formula, symmetry, system, theory, remark, result
GeBi2S2Te2, R3m, -, r2SCAN+rVV10, -, mean atomic volume 28.4 Å^3/atom
alpha-O, C2/m, P = 1.5 GPa, DFT-LDA, -, magnetic moment per atom 1.00 μB per atom
tin mercury sulfide SnHgS2, R-3m, -, DFT-LDA, doubtful: it relaxed to a cell whose proportions differ from the given one's by over 8%; without LO-TO splitting, highest phonon wavenumber at q = 0 (without LO–TO splitting) 330 cm^-1
LuScCu2O2Te2, P4mm, -, PBEsol+U+D3(BJ)-ATM, without LO-TO splitting, highest phonon wavenumber at q = 0 (without LO–TO splitting) 529 cm^-1
WRh4 intermetallic, I4/mmm, -, MACE-MPA-0 (machine-learned potential), -, lowest optical phonon frequency at Γ (imaginary shown as negative) 92.37 cm^-1
Cs2Rb2OI2, I4/mmm, -, r2SCAN meta-GGA, -, D_calc 3.852 g/cc; average nearest-neighbor distance 3.091 angstrom; a 5.679 angstrom; c-axis lattice parameter 18.89 angstrom; mean interatomic distance between iodine and its 9 nearest neighbouring atoms 3.945 angstrom
CoAu2AgIn, P3m1, -, GGA-PBEsol, without LO-TO splitting, highest phonon wavenumber at q = 0 (without LO–TO splitting) 217 cm^-1
Zr2AgAl2 intermetallic, P4/mbm, -, HSE06 hybrid DFT, -, computed bandgap 0.00 eV
SnSi6C, P3m1, at 5 GPa, DFT-LDA, -, mean atomic volume 17.8 Å^3/atom
Be2Hg4TeSe5, Cm, -, WC, doubtful: the gap is so narrow that the bands may be crossed or inverted, computed bandgap 0.13 eV
titanium zirconium tungsten carbide Ti2Zr3WC3, P3m1, -, GGA-PBEsol, -, D_calc 7.396 g/cc; average nearest-neighbor distance 2.183 angstrom; a 3.162 angstrom; c-axis lattice parameter 15.28 angstrom; mean Zr-site bond distance (CN = 3) 2.257 angstrom
InGaBSb3, Cc, -, HISS, -, mean atomic volume 25.8 Å^3/atom